1. CsTa3Te3 in P6_3/m: r²SCAN spin polarisation of the current, negative for the minority spin 0.00 %, lowest plasma frequency of any direction 0.96 eV, highest plasma frequency in r2SCAN 3.64 eV, resistivity times mean free path 27.9 10⁻¹⁶ Ω m², resistivity times mean free path, along the best axis 11.3 10⁻¹⁶ Ω m², resistivity times mean free path, along the worst axis 104.8 10⁻¹⁶ Ω m²
2. NiAl$_{4}$ in Imma: r²SCAN spin polarisation of the current, negative for the minority spin 0.00 %, lowest plasma frequency of any direction 2.87 eV, highest plasma frequency of any direction 4.73 eV, resistivity times mean free path 22.7 10⁻¹⁶ Ω m², resistivity times mean free path, along the best axis 16.7 10⁻¹⁶ Ω m², resistivity times mean free path, along the worst axis 36.3 10⁻¹⁶ Ω m²
3. cubic perovskite barium bismuthate: r2SCAN+rVV10 spin polarisation of the current, negative for the minority spin 0.00 %, root-mean-square Fermi velocity 8.18 10⁵ m/s, lowest plasma frequency of any direction 4.09 eV, resistivity times mean free path 26.0 10⁻¹⁶ Ω m², resistivity times mean free path, along the best axis 26.0 10⁻¹⁶ Ω m², resistivity times mean free path, along the worst axis 26.0 10⁻¹⁶ Ω m²
4. SrCaAlGeO$_{6}$ in F-43m: r2SCAN+rVV10 spin polarisation of the current, negative for the minority spin 0.00 %, root-mean-square Fermi velocity 2.45 10⁵ m/s, lowest plasma frequency of any direction 2.47 eV, resistivity times mean free path 19.9 10⁻¹⁶ Ω m², resistivity times mean free path, along the best axis 19.9 10⁻¹⁶ Ω m², resistivity times mean free path, along the worst axis 19.9 10⁻¹⁶ Ω m²
5. Sm$_{3}$Ni$_{6}$Sb$_{5}$ in P2$_{1}$/m: r2SCAN+rVV10 spin polarisation of the current, negative for the minority spin 0.00 %, root-mean-square Fermi velocity 3.41 10⁵ m/s, lowest plasma frequency of any direction 1.95 eV, resistivity times mean free path 23.3 10⁻¹⁶ Ω m², resistivity times mean free path, along the best axis 13.7 10⁻¹⁶ Ω m², resistivity times mean free path, along the worst axis 44.1 10⁻¹⁶ Ω m²
6. ScTiB$_{4}$ in P6/mmm: r²SCAN spin polarisation of the current, negative for the minority spin 0.00 %, lowest plasma frequency of any direction 5.15 eV, highest plasma frequency of any direction 5.42 eV, resistivity times mean free path 11.3 10⁻¹⁶ Ω m², resistivity times mean free path, along the best axis 10.9 10⁻¹⁶ Ω m², resistivity times mean free path, along the worst axis 12.3 10⁻¹⁶ Ω m²
7. rock-salt HfC in Fm-3m: r²SCAN spin polarisation of the current, negative for the minority spin 0.00 %, lowest plasma frequency of any direction 3.74 eV, highest plasma frequency of any direction 3.74 eV, resistivity times mean free path 27.8 10⁻¹⁶ Ω m², resistivity times mean free path, along the best axis 27.8 10⁻¹⁶ Ω m², resistivity times mean free path, along the worst axis 27.8 10⁻¹⁶ Ω m²
8. Cs$_{6}$Ba$_{2}$Pd in P-3m1: r2SCAN+rVV10 spin polarisation of the current, negative for the minority spin 0.00 %, root-mean-square Fermi velocity 4.27 10⁵ m/s, lowest plasma frequency of any direction 0.79 eV, resistivity times mean free path 40.0 10⁻¹⁶ Ω m², resistivity times mean free path, along the best axis 27.8 10⁻¹⁶ Ω m², resistivity times mean free path, along the worst axis 311.9 10⁻¹⁶ Ω m²